monolayer PdS2 on Cu3Au(111) by r2SCAN+rVV10 => unrelaxed W_sep 0.998 J m⁻², out-of-plane spacing between the 2D layer and the electrode 2.246 Å, WF of the contact 4.910 eV, E_vac(with sheet) − E_vac(without sheet) -0.332 eV
zirconium diselenide monolayer supported on iridium(100) by r2SCAN+rVV10 (remark: the sheet didn't stay whole) => unrelaxed W_sep 2.549 J m⁻², out-of-plane spacing between the 2D layer and the electrode 2.387 Å, WF of the contact 5.739 eV, E_vac(with sheet) − E_vac(without sheet) -0.587 eV
antimonene monolayer supported on tungsten(100) by r2SCAN+rVV10 (remark: the sheet didn't stay whole) => unrelaxed W_sep 4.522 J m⁻², out-of-plane spacing between the 2D layer and the electrode 1.922 Å, WF of the contact 4.220 eV, E_vac(with sheet) − E_vac(without sheet) 0.270 eV
gallium(II) sulfide monolayer supported on iridium oxide (110) by r2SCAN+rVV10 => unrelaxed W_sep 0.403 J m⁻², out-of-plane spacing between the 2D layer and the electrode 2.292 Å, WF of the contact 5.980 eV, E_vac(with sheet) − E_vac(without sheet) -0.351 eV
WSSe monolayer (S side down) supported on copper(111) by r2SCAN+rVV10 => unrelaxed W_sep 0.805 J m⁻², out-of-plane spacing between the 2D layer and the electrode 2.426 Å, WF of the contact 5.044 eV, E_vac(with sheet) − E_vac(without sheet) -1.277 eV
MoSi2N4 monolayer supported on purple plague (111) by r2SCAN+rVV10 => unrelaxed W_sep 0.318 J m⁻², out-of-plane spacing between the 2D layer and the electrode 3.284 Å, WF of the contact 4.345 eV, E_vac(with sheet) − E_vac(without sheet) -0.479 eV
platinum ditelluride monolayer supported on tin(100) by r2SCAN+rVV10 => unrelaxed W_sep 0.554 J m⁻², out-of-plane spacing between the 2D layer and the electrode 3.044 Å, WF of the contact 4.192 eV, E_vac(with sheet) − E_vac(without sheet) 0.333 eV
arsenene monolayer supported on PdBi2 by r2SCAN+rVV10 => unrelaxed W_sep 0.310 J m⁻², out-of-plane spacing between the 2D layer and the electrode 3.442 Å, WF of the contact 3.834 eV, E_vac(with sheet) − E_vac(without sheet) 0.283 eV
monolayer PtS2 on Nb(100) by r2SCAN+rVV10 (remark: the sheet didn't stay whole) => unrelaxed W_sep 7.225 J m⁻², out-of-plane spacing between the 2D layer and the electrode 1.359 Å, WF of the contact 3.698 eV, E_vac(with sheet) − E_vac(without sheet) 1.927 eV
molybdenum diselenide monolayer supported on tantalum carbide (100) by r2SCAN+rVV10 => unrelaxed W_sep 0.652 J m⁻², out-of-plane spacing between the 2D layer and the electrode 3.072 Å, WF of the contact 3.646 eV, E_vac(with sheet) − E_vac(without sheet) 0.482 eV
h-BN monolayer supported on palladium(100) by r2SCAN+rVV10 => unrelaxed W_sep 0.626 J m⁻², out-of-plane spacing between the 2D layer and the electrode 2.745 Å, WF of the contact 5.170 eV, E_vac(with sheet) − E_vac(without sheet) -1.143 eV
gallium selenide monolayer supported on palladium(100) by r2SCAN+rVV10 => unrelaxed W_sep 1.264 J m⁻², out-of-plane spacing between the 2D layer and the electrode 2.218 Å, WF of the contact 5.195 eV, E_vac(with sheet) − E_vac(without sheet) -0.658 eV
MoSSe monolayer (Se side down) supported on nickel disilicide (111) by r2SCAN+rVV10 => unrelaxed W_sep 0.381 J m⁻², out-of-plane spacing between the 2D layer and the electrode 3.148 Å, WF of the contact 4.560 eV, E_vac(with sheet) − E_vac(without sheet) 0.655 eV
MoSi2N4 monolayer supported on cobalt(0001) by r2SCAN+rVV10 => unrelaxed W_sep 0.468 J m⁻², out-of-plane spacing between the 2D layer and the electrode 3.09 Å, WF of the contact 5.018 eV, E_vac(with sheet) − E_vac(without sheet) -1.142 eV
tin diselenide monolayer supported on yttrium(0001) by r2SCAN+rVV10 (remark: the sheet didn't stay whole) => unrelaxed W_sep 8.464 J m⁻², out-of-plane spacing between the 2D layer and the electrode 0.974 Å, WF of the contact 3.335 eV, E_vac(with sheet) − E_vac(without sheet) 1.676 eV
tin diselenide monolayer supported on tungsten disilicide (110) by r2SCAN+rVV10 (remark: the sheet didn't stay whole) => unrelaxed W_sep 1.594 J m⁻², out-of-plane spacing between the 2D layer and the electrode 2.456 Å, WF of the contact 4.279 eV, E_vac(with sheet) − E_vac(without sheet) 0.559 eV
monolayer HfS2 on Ca2N by r2SCAN+rVV10 => unrelaxed W_sep 2.180 J m⁻², out-of-plane spacing between the 2D layer and the electrode 2.238 Å, WF of the contact 3.587 eV, E_vac(with sheet) − E_vac(without sheet) 1.357 eV
monolayer TiS3 on Zn(0001) by r2SCAN+rVV10 => unrelaxed W_sep 0.484 J m⁻², out-of-plane spacing between the 2D layer and the electrode 3.121 Å, WF of the contact 4.316 eV, E_vac(with sheet) − E_vac(without sheet) 0.647 eV
titanium trisulfide monolayer supported on scandium(10-10) by r2SCAN+rVV10 (remark: the sheet didn't stay whole) => unrelaxed W_sep 4.445 J m⁻², WF of the contact 3.722 eV, E_vac(with sheet) − E_vac(without sheet) 1.149 eV
monolayer PtSe2 on NbN(100) by r2SCAN+rVV10 => unrelaxed W_sep 1.634 J m⁻², out-of-plane spacing between the 2D layer and the electrode 2.651 Å, WF of the contact 3.199 eV, E_vac(with sheet) − E_vac(without sheet) 1.503 eV
monolayer WSSe (Se side down) on PtTe2 by r2SCAN+rVV10 => unrelaxed W_sep 0.281 J m⁻², out-of-plane spacing between the 2D layer and the electrode 3.573 Å, WF of the contact 4.392 eV, E_vac(with sheet) − E_vac(without sheet) 0.666 eV
phosphorene monolayer supported on rhenium(0001) by r2SCAN+rVV10 (remark: the sheet didn't stay whole) => unrelaxed W_sep 4.099 J m⁻², out-of-plane spacing between the 2D layer and the electrode 2.058 Å, WF of the contact 5.112 eV, E_vac(with sheet) − E_vac(without sheet) -0.689 eV
hafnium diselenide monolayer supported on nickel(100) by r2SCAN+rVV10 => unrelaxed W_sep 1.316 J m⁻², out-of-plane spacing between the 2D layer and the electrode 2.116 Å, WF of the contact 5.039 eV, E_vac(with sheet) − E_vac(without sheet) -0.195 eV
α-In2Se3 monolayer (octahedral indium down) supported on silver(111) by r2SCAN+rVV10 => unrelaxed W_sep 0.911 J m⁻², out-of-plane spacing between the 2D layer and the electrode 2.469 Å, WF of the contact 4.349 eV, E_vac(with sheet) − E_vac(without sheet) -0.476 eV